Simulation summary

- α-cristobalite SiO₂(101) surface with 4.9 single silanol groups per nm², band of the Si-O stretch of OH bonded to Hf and Si (one mode per cell) at the reacting site after the step O-HfCl3* + H2O2 → O-HfCl2(OOH)* + HCl (earlier: HfCl4 binds at O-H and loses Cl as HCl), 1.6 nm² cell: rev-vdW-DF2 (remark: not checked against measurements; the product may have lower forms; less sure, as it couples to atoms that were held) infrared intensity (per cell, field normal to the surface) 32 km/mol